DFT results

## SrRhGe2Si (I4mm, no. 107), neutral Sr vacancy, 45-atom cell, from the pure elements
HSE06 results
remark: doubtful: it includes the strain energy of another functional's geometry
energy of formation: 3.93 eV

## Mn3AlB4 (Pmmm, no. 47), neutral Al vacancy, 32-atom cell, from the pure elements
optPBE-vdW results
remark: doubtful: it includes the strain energy of another functional's geometry
energy of formation: 2.17 eV